Simulation summary

formula; space group; method; result
AlRhF6; R-3; r²SCAN; "density-of-states mass of conduction electrons 13 m_0; effective density of states in the conduction band at 300 K 1.1e+21 cm⁻³; ΔE to next CB 0.12 eV; hole mass 9.6 m_0; effective hole mass for density of states calculations 17 m_0; 300 K effective density of valence-band states N_V 1.8e+21 cm⁻³"
C7H5Br2O2Re; P21/m; r2SCAN+rVV10; "a-axis hole mass m_h,a 1.3 m_0; hole effective mass along b 7.7 m_0; out-of-plane hole effective mass (⊥ ab) 41 m_0"
C4H7NO2S; P212121; r2SCAN + SOC; "spin-orbit-induced spin splitting in the valence band 0.00 meV; energy separation of the spin-split conduction bands 0.00 meV"
Sc11Mg13; Cmmm; r²SCAN; Fermi-level DOS projected onto Sc 3d orbitals (per eV per Sc atom) 1.27